Task: estimate the PBE+D3 result for zinc-blende GaSb (space group F-43m) (-2.4% uniaxial strain along [001]).
Answer: volume 29.4 Å³/atom

Task: estimate the r²SCAN result for PbMg5S3Se3 (space group Cm) (at 2 GPa).
Answer: longest distance from Se to its first shell of neighbours 2.851 Å and change in volume -3.759 %